* KLiSn<sub>2</sub>Br<sub>6</sub> (R3): r²SCAN+D3(BJ)-ATM formation energy per atom -1.37 eV/atom
* La<sub>2</sub>NiCuC (P4/mmm): GGA-PBEsol formation energy per atom -0.16 eV/atom
* HfGe<sub>2</sub>TiO<sub>8</sub> (Imm2): DFT-LDA (remark: doubtful: it includes the strain energy of another functional's geometry) formation energy per atom -2.82 eV/atom
* FrRb<sub>2</sub>Ag<sub>3</sub>As<sub>2</sub> (R-3m): GGA-PBEsol formation energy per atom -0.32 eV/atom
* TaTi2W3C3 (P3m1): PET-OMat-S (machine-learned potential) formation energy per atom -0.43 eV/atom
* InAl2GaAsSb3 (Pm): r²SCAN+D4 formation energy per atom -0.27 eV/atom
* Fe3CoS4 (I-42m): rVV10 formation energy per atom -0.57 eV/atom
* ZrTi<sub>5</sub>O<sub>2</sub> (Imm2): r2SCAN meta-GGA (remark: doubtful: the cells may differ in a second way, such as a distortion that only some of them made, so their differences needn't come from the stated change) formation energy per atom -1.53 eV/atom
* TiMo<sub>2</sub>N (P4/nmm): DFT-LDA formation energy per atom -1.00 eV/atom
* TiZrZn<sub>2</sub> (Fm-3m): RPA@r²SCAN formation energy per atom -0.23 eV/atom
* In<sub>4</sub>Al<sub>2</sub>PSb<sub>5</sub> (P3m1): mBEEF formation energy per atom -0.22 eV/atom
* Rb<sub>3</sub>Bi<sub>3</sub>Te<sub>2</sub>SSe<sub>3</sub> (Cm): GGA-PBEsol formation energy per atom -0.71 eV/atom